Calculated properties

α-Al2O3 (0001) (hydroxylated, bridging OH: 15.3 nm⁻²), surface Al atom (bonded to 5 O; 1.4 Å below the adsorbate-free surface's top heavy atom) beside intact adsorbed WOCl4, at a coverage of 0.73/nm² by r2SCAN ΔSCF on r2SCAN+rVV10 geometries (remark: its lab check passed, but had no case like this; a bond of the surface opens) => XPS chemical shift of Al 2p3/2 from the substrate component 0.46 eV, Al 2p3/2 BE shift from the substrate line (initial-state part only) 0.32 eV, final-state contribution to the Al 2p3/2 core-level shift relative to the substrate peak 0.14 eV
clean AlN(10-10) surface, surface Al atom (bonded to 3 N, and to N of the adsorbate; 0.1 Å above the adsorbate-free surface's top heavy atom) beside reacted HfCp(NMe2)3 (split into C9H17HfN2 (on Al and N) and C2H6N (on Al)), at a coverage of 0.59/nm² by HSE06 ΔSCF on r2SCAN+rVV10 geometries (remark: its lab check passed, but had no case like this; other products may be lower) => XPS chemical shift of Al 2p3/2 from the substrate component -0.27 eV